{"compound": "GeH₂ + H channel of gas-phase GeH₃ dissociation", "method": "r2SCAN-D4//ωB97X-D3(BJ)", "remark": "not checked against measurements", "BDE(0 K) [eV]": 2.61}
{"compound": "gas-phase dissociation HfCp(NH2) → Hf(NH2) + Cp", "method": "ωB97M-V//ωB97X-D3(BJ)", "remark": "not checked against measurements; spin-contaminated", "BDE(0 K) [eV]": 4.32}